With HSE06, we obtain for In3NP2(1 1 0) [Cmc21] (11.5-Å-thick slab) an ionisation energy of 5.61 eV.

Calculations on Co8Au [I4/mmm] with r²SCAN yield a calculated E_gap of 0.00 eV.